DFT results

According to HSE06 on r2SCAN geometries, an O atom (bonded to 2 In, 1 Ga and 1 Zn at 1.86 to 2.50 Å) in amorphous In-Ga-Zn oxide (In:Ga:Zn = 2:2:1) (defect-free, quenched sample 8) (remark: such values missed their lab check; a learned potential made the glass) has a C_Q(¹⁷O) of 6.10 MHz.
At the ωB97M-V//ωB97X-D3(BJ) level, the gas-phase dissociation Zn(OSiMe3)⁺ (rearranged) → Zn⁺ + OSiMe3 (remark: not checked against measurements) shows a dissociation energy at 0 K of 5.36 eV.
According to ωB97M-V//ωB97X-D3(BJ), the gas-phase dissociation MgMe(OH)⁻ → Mg(OH)⁻ + CH3 (remark: not checked against measurements) has a dissociation energy at 0 K of 1.71 eV.
According to HSE, Ir on Si's site in α-quartz SiO2 (P3221) (net spin 2 μB at charge +1 and 3 μB at charge 0, in a metastable form at charge +1) (remark: such values missed their lab check) has a PL FWHM (0 K, electron capture, initial charge +1) of 0.58 eV.
According to PBE0-D3(BJ)/SMD//B3LYP-D4, Si–N bond cleavage by aqueous HF₂⁻ in the silicon nitride cluster model Si(NH₂)₃-N(SiH₃)₂ (3 extra explicit H2O, [etchant] = 1 M, associative alternative to the lowest pathway found) (remark: this method missed its lab check; ωB97M-V's Si-N barriers are far below those from measured etch rates) has an effective activation Gibbs energy at 25 °C (maximum rise above the lowest preceding minimum, reactants included) of 82.1 kJ mol⁻¹.
At the G₀W₀@r2SCAN + r2SCAN+rVV10 relaxation energies level, Au_Mo in 2H-molybdenum disulfide (remark: spin-orbit coupling matters here, and is left out; less sure for a partly filled d or f shell; a doubtful quasiparticle; not converged with the cell's size; not checked against measurements) shows an acceptor ionization energy (0/-) of 0.81 eV.
At the rev-vdW-DF2 level, the carbon-depositing step CHCH(C)O* → CHCHO* + C* on the (211) face of rhodium (remark: this method missed its lab check) shows an energy barrier for the surface reaction from the adsorbed initial state of 0.43 eV.
According to rev-vdW-DF2, the surface reaction AlClI₃_ads → AlClI₂_ads + I_ads on IrAl(110), Al/Ir termination (remark: this method puts whole depositions too far uphill; a bond is so stretched that an adsorbate may be little more than its pieces) has an energy change of the surface reaction, each species adsorbed on its own of -0.56 eV.
According to r2SCAN+rVV10 + SOC, Zr adsorbed on free-standing monolayer 1T-ZrSe₂ (remark: such values missed their lab check) has an acceptor ionization energy (0/-) of 0.65 eV, a charge-state transition level (0/-) under the CBM of 0.04 eV, a vacuum-referenced (0/-1) charge transition level of -5.18 eV, a charge-state transition level (-/2-) referenced to the VBM of 0.90 eV, a charge-state transition level (-/2-) under the CBM of -0.21 eV and a vacuum-referenced (-1/-2) charge transition level of -4.93 eV.
According to r2SCAN+rVV10 on rev-vdW-DF2 geometries, an ordered monolayer of the carboxylic acid C9H18O2 (R-COOH → RCOO* + ½ H2, R = octyl) on bare Au(111) surface (4.58 molecules/nm², 1 per cell) (remark: this kind of calculation missed its lab check; such changes were mostly too negative; without the herringbone reconstruction) has a work-function modification Δϕ due to the coating of -0.75 eV.
At the HSE level, Yᵢ in diamond cubic silicon (Fd3̄m) (charge 0, spin 3/2, about Td symmetry, nucleus: Si with 4 Si at 2.30 to 2.35 Å, 4.86 Å from the atom with the most spin, mean of 4 alike) (remark: the ground state is unsure; probably depends on the cell's size) shows a Voronoi atomic spin population ρ of 0.013 electrons, a s-projected spin magnetization within the atom's PAW sphere of 0.002 electrons, a p contribution to the site's PAW-sphere spin magnetisation of -0.003 electrons and an integrated d spin density inside the atomic PAW sphere of 0.002 electrons.
At the RPBE//r2SCAN+rVV10 level, the reaction Cl* + H* → HCl(g) (recombinative desorption) at the two atoms of one dimer (Ge-Cl and Ge-H) on otherwise H-covered Si(001)-2×1, with its top three layers of Ge (surface supercell of 2.36 nm²) (remark: r2SCAN+rVV10 missed its lab check on barriers) shows an Ea of 1.53 eV, a reverse barrier from the adsorbed products of 0.12 eV and an overall kinetic barrier for reaction and desorption (largest cumulative climb between any state and a later one) of 1.53 eV.